Simulation summary

| compound | symmetry | case | experiment | method | remark | result |
|---|---|---|---|---|---|---|
| Al4 Ga1 In1 Sb6 | P1 | neutral Sb vacancy defect (Vac_{Sb}) (site 5 of 6), 24-atom simulation cell | - | vdW-DF-cx | doubtful | total magnetization of the cell 0.004 μ_B; largest on-site spin moment 0.000 μ_B |
| Ti5Te4 | I4/m | Pt substituting for Ti (12-fold site), 1 in 15 | - | HSE | - | substitution energy -0.1 eV |
| Zn3V2O8 | Cmce | Co substituting for V, 1 in 4 | - | PBEsol+DMFT | - | largest paramagnetic-state d-shell local moment at long times 0.188 μ_B; largest instantaneous d-shell moment m$_{inst}$ 1.475 μ_B |
| Rh$_{5}$Al | - | (101)-oriented slab, ~11 Å slab cut parallel to {331} of the cubic parent structure, with Cu occupying the outermost Rh sites | - | r²SCAN | - | electronic density of states near the Fermi level (within about 0.2 eV) 1.094 states/eV per atom |
| (010) triclinic PdGaF$_{6}$ surface | P$\bar{1}$ | slab thickness = 7.5 Å | - | r2SCAN+SOC | - | vacuum work function 9.2 eV |
| (0001) rhombohedral Pd$_{3}$Zn$_{2}$Al$_{2}$ surface | R$\bar{3}$m | slab thickness = 6.8 Å | - | r²SCAN | - | electronic density of states near the Fermi level (within about 0.2 eV) 0.415 states/eV per atom |
| anatase titanium dioxide | I4$_{1}$/amd | $\mathrm{Mg_{Ti}}$, 1 of 10 replaced | undoped TiO2 (anatase, I41/amd): band gap = 3.28 eV (commercial powder, 9 m2/g) | HSE | doubtful: the cell isn't fully relaxed | theoretical largest energy gap near the Fermi level 2.183 eV; theoretical gap between the highest occupied and lowest unoccupied levels 2.183 eV; total magnetization of the cell 2 μ_B; largest on-site spin moment 0.826 μ_B |
| tetragonal In$_{2}$S$_{3}$ (indium(III) sulfide) | I4$_{1}$/amd | $\mathrm{Se_{S}}$ (site 1 of 3), 1 of 24 replaced | - | MACE-MPA-0 (machine-learned potential) | - | substitution energy 0.2 eV |